Simulation summary

clean Cu(111), reaction Ru(PhEt)(Et-chd) → Ru(PhEt)* + Et-chd* (Ru(PhEt)(Et-chd) = (1-ethyl-1,4-cyclohexadiene)(ethylbenzene)ruthenium) at a full inhibitor layer of 3-hexyne (bound by hexyne → C6H9* + ½ H2; 2.7 per nm²), 1.48 nm² cell / r²SCAN+rVV10 (remark: not checked against measurements; a surface atom is drawn up, over an unknown barrier; from a constrained structure, not a true saddle) / transition-state energy (relative to the separated reactants): 3.32 eV / activation barrier (from the adsorbed state): 4.05 eV / shift of the transition-state energy by the inhibitor (inhibited less uninhibited surface, each at its best site): 3.60 eV
amorphous Al2O3 with 7.2 OH per nm², reaction [C8H11O2Si]* + Mo(CO)6 → [C8H11O2Si]Mo(CO)5* + CO at a full inhibitor layer of trimethoxy(phenyl)silane (bound by SiPh(OMe)3 + H* → SiC8H11O2* + CH4O; 1.8 per nm²), less one molecule per cell,, 1.11 nm² cell / optB88-vdW//r²SCAN+rVV10 (remark: not checked against measurements; one patch of a glass that a learned potential made; the slab has a lower form) / transition-state energy (relative to the separated reactants): 0.47 eV / activation barrier (from the adsorbed state): 1.46 eV / reaction energy (from the separated reactants to the adsorbed products): -0.09 eV / reaction energy (from the separated reactants to the separated products): 0.16 eV
dried a-SiO2 with strained, exposed Si sites and 1.4 free OH/nm², reaction Ru(EtCp)2 → RuC14H17* + H* (Ru(EtCp)2 = bis(ethylcyclopentadienyl)ruthenium) at a full inhibitor layer of aniline (bound by aniline → C6H6N* + H*; 1.4 per nm²), less one molecule per cell,, 1.45 nm² cell / r²SCAN+rVV10 (remark: not checked against measurements; an unconfirmed saddle; one patch of a glass that a learned potential made; the slab has a lower form) / transition-state energy (relative to the separated reactants): -0.44 eV
clean Ru(0001), reaction HfCp2Me2 → C12H15Hf* + H* (by C-H scission; HfCp2Me2 = bis(cyclopentadienyl)dimethylhafnium) at a full inhibitor layer of 3-hexyne (bound by hexyne → C6H9* + ½ H2; 3.2 per nm²), less one molecule per cell,, 1.57 nm² cell / rev-vdW-DF2//r²SCAN+rVV10 (remark: not checked against measurements) / transition-state energy (relative to the separated reactants): 1.40 eV / activation barrier (from the adsorbed state): 1.91 eV / shift of the transition-state energy by the inhibitor (inhibited less uninhibited surface, each at its best site): 2.43 eV / reaction energy (from the separated reactants to the adsorbed products): 0.92 eV
distorted bare cubic TaN(100) surface, reaction Ru(EtCp)(dmpd) → C14H19Ru* + H* (by C-H scission, with the H going to the surface's N; Ru(EtCp)(dmpd) = (2,4-dimethylpentadienyl)(ethylcyclopentadienyl)ruthenium), 1.54 nm² cell / r²SCAN+rVV10 (remark: this method missed its lab check on barriers; a higher saddle may lie on the way; a structure isn't fully relaxed; the ideal slab's distortion is peculiar to this cell) / transition-state energy (relative to the separated reactants): -1.73 eV
native oxide of molybdenum, modeled as amorphous MoO3 with 4.1 OH per nm², reaction O-[C6H11]* + Hf(NMe2)4 → O-Hf(NMe2)3* + [C6H11]NMe2 (Hf(NMe2)4 = tetrakis(dimethylamido)hafnium) at a full inhibitor layer of 3-hexyne (bound by hexyne + H* → C6H11*; 2.7 per nm²), less one molecule per cell,, 1.46 nm² cell / HSE06-D3(BJ)//r²SCAN+rVV10 (remark: not checked against measurements; from a constrained structure, not a true saddle; its electronic state is in doubt; one patch of a glass that a learned potential made) / transition-state energy (relative to the separated reactants): -0.14 eV / activation barrier (from the adsorbed state): 0.77 eV
clean Co(0001), reaction [C2H3O2]* + CoCp2 → C5H5* + [C2H3O2]Co(C5H5)* (CoCp2 = bis(cyclopentadienyl)cobalt) at a full inhibitor layer of acetic acid (bound by AcOH → C2H3O2* + ½ H2; 6.8 per nm²), 1.47 nm² cell / r²SCAN+rVV10 (remark: not checked against measurements; a structure isn't fully relaxed; from a constrained structure, not a true saddle) / transition-state energy (relative to the separated reactants): 3.31 eV / activation barrier (from the adsorbed state): 3.66 eV
amorphous HfO2 with 6.7 OH per nm², reaction O-H* + Hf(NO3)4 → O-Hf(NO3)3* + HNO3 at a full inhibitor layer of aniline (bound by aniline + OH* → C6H6N* + H2O; 4.2 per nm²), less one molecule per cell,, 1.19 nm² cell / HSE06-D3(BJ)//r²SCAN+rVV10 (remark: not checked against measurements; from a constrained structure, not a true saddle; one patch of a glass that a learned potential made) / transition-state energy (relative to the separated reactants): -0.14 eV / activation barrier (from the adsorbed state): 0.64 eV / shift of the transition-state energy by the inhibitor (inhibited less uninhibited surface, each at its best site): 1.35 eV